Calculated properties

Task: estimate the r2SCAN meta-GGA result for SrMgAg4Al2 (R-3m).
Answer: average Bader charge of Sr 1.39 e, average Bader charge of Mg 1.59 e, average Bader charge of Ag -1.14 e and average Bader charge of Al 0.79 e

Task: estimate the r2SCAN+rVV10 result for PtLaBaTe3 (Cmcm, no. 63).
Answer: average Bader charge of Ba 1.38 e, average Bader charge of La 1.68 e, average Bader charge of Pt -0.67 e and average Bader charge of Te -0.80 e

Task: estimate the r2SCAN meta-GGA result for MnHfAs (P2_1/m, no. 11).
Answer: average Bader charge of Hf 1.43 e, average Bader charge of Mn 0.18 e and average Bader charge of As -1.62 e

Q: What does r2SCAN meta-GGA give for SnAu6Pd12 (R-3, no. 148)?
A: The average Bader charge of Pd is -0.03 e, the average Bader charge of Au is -0.11 e and the average Bader charge of Sn is 0.95 e.

Q: What does r2SCAN meta-GGA give for Zn2AuBa2 (C2/m, no. 12)?
A: The average Bader charge of Ba is 1.15 e, the average Bader charge of Au is -1.23 e and the average Bader charge of Zn is -0.53 e.

Task: estimate the r2SCAN meta-GGA result for Zn13La (Fm-3c, no. 226).
Answer: average Bader charge of La 1.51 e and average Bader charge of Zn -0.12 e

Task: estimate the r2SCAN meta-GGA result for Sc2Nb3Si4 (Pnma).
Answer: average Bader charge of Sc 1.53 e, average Bader charge of Nb 0.76 e and average Bader charge of Si -1.33 e

Q: What does r2SCAN meta-GGA give for ZnAg2Sr4 (R-3m, no. 166)?
A: The average Bader charge of Sr is 1.21 e, the average Bader charge of Ag is -1.78 e and the average Bader charge of Zn is -1.28 e.

Q: What does r2SCAN meta-GGA give for Pd2PtIn (Pmmn)?
A: The average Bader charge of Pd is -0.19 e, the average Bader charge of Pt is -0.54 e and the average Bader charge of In is 0.93 e.

Task: estimate the r2SCAN+rVV10 result for tantalum tetratelluride (TaTe4) (P4/mcc, no. 124).
Answer: average Bader charge of Ta 1.33 e and average Bader charge of Te -0.33 e

Task: estimate the r2SCAN+rVV10 result for InScK2I6 (R3, no. 146).
Answer: average Bader charge of K 0.85 e, average Bader charge of Sc 1.81 e, average Bader charge of In 0.66 e and average Bader charge of I -0.69 e

Task: estimate the r2SCAN meta-GGA result for V3P2 (P4/m, no. 83).
Answer: average Bader charge of V 0.99 e and average Bader charge of P -1.48 e

Task: estimate the r2SCAN meta-GGA result for Cu2Na2S3 (C2/m, no. 12).
Answer: average Bader charge of Na 0.86 e, average Bader charge of Cu 0.54 e and average Bader charge of S -0.93 e

Q: What does r2SCAN meta-GGA give for Ca2BeN2 (I4/mmm)?
A: The average Bader charge of Ca is 1.47 e, the average Bader charge of Be is 1.62 e and the average Bader charge of N is -2.27 e.

Q: What does r2SCAN meta-GGA give for MgRh2As (P4/mmm)?
A: The average Bader charge of Mg is 1.63 e, the average Bader charge of Rh is -0.68 e and the average Bader charge of As is -0.26 e.

Q: What does r2SCAN meta-GGA give for Ba2ZnGe (P21/m)?
A: The average Bader charge of Ba is 1.14 e, the average Bader charge of Zn is -0.68 e and the average Bader charge of Ge is -1.59 e.